Formula & Space group & Theory & Magnetic moment [μB/atom] \\
\hline
intermetallic Au2ZrAl & Fm-3m, no. 225 & r2SCAN+rVV10 & 0.00 \\
Na7Lu8CuS16 & Cm & DFT-HSE06 & 0.00 \\
Na7Lu8PdS16 (sodium lutetium palladium sulfide) & C2/m, no. 12 & DFT-HSE06 & 0.03 \\
ScAuSi (scandium gold silicide) & P-6m2, no. 187 & DFT-r2SCAN & 0.00 \\
LaMg2Si2 (lanthanum magnesium silicide) & P4/mmm, no. 123 & DFT-r2SCAN & 0.00 \\
Sc2Au & Pnma & DFT (LDA) & 0.00 \\
intermetallic LiSc2Os & Fm-3m, no. 225 & DFT-r2SCAN & 0.00 \\
LaOs4B4 (lanthanum osmium boride) & P4_2/n, no. 86 & r2SCAN+rVV10 & 0.00 \\